compound; space group; case; functional; remark; electronic DOS in a window of about ±0.4 eV centered on the Fermi energy [states/eV per atom]
V₃Si; No. 131; ε_biaxial = +1.5%, strain plane (001); LDA; doubtful; 1.101